{"compound": "LaPd2O4", "space_group": "I41/a", "method": "DFT (r2SCAN)", "remark": "the magnetic order is undecided", "net moment [μB/atom]": 0.07}
{"compound": "BeHgSi2Sb4(110) surface", "space_group": "I-4, No. 82", "method": "DFT (r2SCAN)", "remark": "may be polar", "surface energy [J/m2]": 0.58}
{"compound": "B1 LiCl", "method": "DFT (r2SCAN)", "energy of formation [eV/atom]": -2.07, "experimental value": "formation enthalpy -408 kJ/mol (cubic)"}
{"compound": "MgZnSnO4", "space_group": "P4122", "method": "hybrid DFT (HSE06)", "calculated least direct gap [eV]": 4.22}
{"compound": "LuCuO3", "space_group": "Pnma", "method": "r2SCAN+U+rVV10", "energy of formation [eV/atom]": -2.27}
{"compound": "Ti4Cd2O", "space_group": "C2/m, No. 12", "method": "DFT (r2SCAN)", "energy of formation [eV/atom]": -0.80}
{"compound": "CsGdMo2O8", "space_group": "Pccm, No. 49", "method": "r2SCAN+U", "density [g/cm³]": 5.13, "energy above competing phases [meV/atom]": -41}
{"compound": "SrPbO2(010) surface", "space_group": "P21/c, No. 14", "method": "DFT (r2SCAN)", "surface energy [J/m2]": 0.41}
{"compound": "Zr3GaO", "space_group": "Cmcm", "system": "compare: mixture", "method": "BEEF-vdW", "formation energy in BEEF-vdW [eV per atom]": -1.348, "spread of the formation energy over BEEF-vdW's ensemble [eV per atom]": 0.078, "spread of the energy above the mixture of its competing phases [meV per atom]": 5, "share of the ensemble in which it lies below the mixture of its competing phases [%]": 55}
{"compound": "anti-Ruddlesden–Popper Ca4As2O", "space_group": "I4/mmm", "method": "DFT (r2SCAN)", "net moment [μB/atom]": 0.00}
{"compound": "SrSm2O4", "space_group": "Fd-3m", "method": "Boltzmann equation in r2SCAN", "share of the lattice thermal conductivity that is tunnelling between modes at 300 K by the Boltzmann equation in r2SCAN [%]": 3.48, "ratio of the best direction's lattice thermal conductivity to the worst's at 300 K by the Boltzmann equation in r2SCAN": 1.00, "lattice thermal conductivity in its worst direction at 300 K by the Boltzmann equation in r2SCAN [W/(m K)]": 11.67, "mean width of the phonons, as a share of their frequency, at 300 K by the Boltzmann equation in r2SCAN [%]": 2.06, "mean lattice thermal conductivity in r2SCAN at 300 K [W/(m K)]": 11.7}
{"compound": "CaGeTe2", "space_group": "R-3m, No. 166", "method": "r2SCAN+rVV10", "bulk modulus [GPa]": 47}
{"compound": "NaCa2OsO6(10-2) surface", "space_group": "P21/c, No. 14", "method": "DFT (r2SCAN)", "work function [eV]": 3.36}
{"compound": "InGeSe3", "space_group": "P-31m", "method": "r2SCAN+rVV10", "energy of formation [eV/atom]": -0.52}
{"compound": "Hf2Sb3Te", "space_group": "Pnnm", "system": "(110) surface", "method": "r2SCAN+rVV10", "work function [eV]": 4.48}
{"compound": "YMoO3", "space_group": "Pnma, No. 62", "method": "r2SCAN+U+rVV10, with HSE06's ε∞", "highest vibration at Γ, with the longitudinal shift [cm⁻¹]": 694, "static birefringence": 0.796}
{"compound": "Ca2LaTaO6", "space_group": "Pc, No. 7", "method": "hybrid DFT (HSE06)", "lattice thermal conductivity along a at 300 K by the Boltzmann equation in HSE06 [W/(m K)]": 1.63, "lattice thermal conductivity along b at 300 K by the Boltzmann equation in HSE06 [W/(m K)]": 1.57, "lattice thermal conductivity along c at 300 K by the Boltzmann equation in HSE06 [W/(m K)]": 1.65, "free path beyond which half of the heat is carried at 300 K by the Boltzmann equation in HSE06 [nm]": 19.7, "mean lattice thermal conductivity with one isotope of each element at 300 K by the Boltzmann equation in HSE06 [W/(m K)]": 1.62, "share of the heat-carrying phonons' scattering that is by four-phonon collisions at 300 K by the Boltzmann equation in HSE06 [%]": 22.0}
{"compound": "ZnIn2O4", "space_group": "P4122", "system": "temperature: 300", "method": "DFT (r2SCAN)", "lattice thermal conductivity in its best direction at 300 K by the Boltzmann equation in r2SCAN [W/(m K)]": 10.44, "mean lattice thermal conductivity with one isotope of each element at 300 K by the Boltzmann equation in r2SCAN [W/(m K)]": 9.79, "share of the heat-carrying phonons' scattering that is by four-phonon collisions at 300 K by the Boltzmann equation in r2SCAN [%]": 5.2, "free path beyond which half of the heat is carried at 300 K by the Boltzmann equation in r2SCAN [nm]": 156.5, "lattice thermal conductivity along a at 300 K by the Boltzmann equation in r2SCAN [W/(m K)]": 9.41, "lattice thermal conductivity along b at 300 K by the Boltzmann equation in r2SCAN [W/(m K)]": 9.41}
{"compound": "Bi12ZrO20", "space_group": "I23, No. 197", "method": "r2SCANh, of the electrons alone, at long wavelengths", "birefringence": 0.000, "refractive index": 2.324}
{"compound": "Th4Co3Sb8", "space_group": "P-42m", "method": "r2SCAN+rVV10", "remark": "the magnetic order is undecided", "net moment [μB/atom]": 0.23}
{"compound": "BeGeP2", "space_group": "I-42d, No. 122", "method": "the Bethe-Salpeter equation for an X-ray absorption spectrum (on r2SCAN's bands)", "cross-section at the first peak of the P K edge by the Bethe-Salpeter equation [Mb]": 0.30}
{"compound": "PrPd2Sn4", "space_group": "Pnma", "method": "r2SCAN+rVV10", "density [g/cm³]": 8.66, "energy above competing phases [meV/atom]": 41, "states at Fermi level [per eV per atom]": 0.42}
{"compound": "spinel MgRh2O4", "system": "temperature: 300", "method": "r2SCAN+U", "lattice thermal conductivity along c at 300 K by the Boltzmann equation in r2SCAN+U [W/(m K)]": 55.97}
{"compound": "Os3Ge7", "space_group": "Im-3m", "method": "r2SCAN, for the best-conducting or the mean polarisation", "remark": "above a zero of ε1 at 1.69 eV that is too damped to count", "energy of the lowest plasmon for the best-conducting or the mean polarisation [eV]": 20.41}